First-principles data

AlBN2 (space group P3m1), neutral O interstitial, under -1.6% of biaxial strain in the (0001) plane, 36-atom cell, from the pure elements by DFT-PBEsol -> defect formation enthalpy ΔH_f -0.14 eV
ordered Ga0.5Al0.5Sb (space group #160), neutral antimony-site vacancy (V(Sb)) (next to 3 Al and 1 Ga), relative to the pure elements, supercell of 28 atoms by PBE+D3(BJ) (remark: doubtful: it includes the strain energy of another functional's geometry) -> defect formation enthalpy ΔH_f 3.27 eV